Simulation summary

PBE+D3 predicts that a sheet of As2S3 has an ionization energy of 5.65 eV. PBEsol gives a freestanding sheet of Bi3SbS6 (remark: doubtful) an ionization energy of 6.14 eV. revPBE+SOC gives a freestanding sheet of SbP (+4.5% biaxial strain in its plane) (remark: doubtful) an ionization energy of 4.38 eV. HSE06@PBE predicts that a sheet of WMoS4 (+0.8% uniaxial strain along a shortest lattice vector) has an ionization energy of 6.01 eV.